Simulation summary

RPBE predicts that Zr$_{2}$Au (space group I4/mmm) has a DOS near E$_{F}$ (about ±0.2 eV) of 0.525 states/eV per atom and a ⟨v$_{F}$⟩ of 4.132 10⁵ m/s.
revPBE gives PbLi$_{2}$Si (space group P6$_{3}$/mmc) (in the Mg$_{2}$PbSi lattice) (remark: doubtful) a DOS near E$_{F}$ (about ±0.2 eV) of 0.380 states/eV per atom.
DFT-LDA predicts that InAg (space group P$\bar{6}$m2) (uniaxial [11$\bar{2}$0] strain of +1%) has a DOS near E$_{F}$ (about ±0.2 eV) of 0.277 states/eV per atom, a ΔE vs. the undeformed cell of 0.305 meV atom⁻¹ and a σ (uniaxial, tension positive) of 0.513 GPa.
optB88-vdW gives TiPbS2Se2 (space group P3m1) (on the lattice of TiSnS2Se2) a DOS near E$_{F}$ (about ±0.2 eV) of 0.292 states/eV per atom.